At the hybrid DFT (HSE06) level, Pt2Pd3Cu in P4/mmm shows a theoretical E_gap of 0.00 eV.
At the WC level, TaPt7 in C2/m shows a mean density of states in a window of roughly ±0.2 eV centred on EF of 0.756 states/eV per atom.